First-principles data

Task: estimate the PW91 result for monoclinic Zn$_4$Cd$_2$S$_3$Te$_2$Se in Cm (remark: doubtful: it includes the strain energy of another functional's geometry).
Answer: energy of mixing from Cd2Zn4S3Te3 and Cd2Zn4S3Se3 in the Cm structure 23.08 meV/atom

Q: What does r2SCAN meta-GGA give for monoclinic Zn$_4$Cd$_2$S$_3$TeSe$_2$ in Cm?
A: The energy of mixing from Cd2Zn4S3Te3 and Cd2Zn4S3Se3 in the Cm structure is 16.77 meV/atom.